Compound & Space group & Case & Theory & Remark & Lattice thermal conductivity perpendicular to the c axis at 300 K [W/mK] & κ$_L$ ∥ c at 300 K [W/mK] \\
\hline
4H-SiC & P63mc & vacancy on Si's site, 4H polytype, hexagonal (h) Si site, charge +2, no free-carrier scattering, 1e20 defects/cm³ & PBEsol (partly with r²SCAN force constants) + T-matrix and Boltzmann transport & the same calculation in r2SCAN missed its lab check on dopants that give free carriers; the defect's scattering is probably a little low; the change in the bonds probably reaches beyond the atoms calculated; from a small supercell, whose images affect the defect strongly; a lower structure may have been missed; this charge state may not be the stable one; sensitive to a small gap between the defect's levels & 130 & 121 \\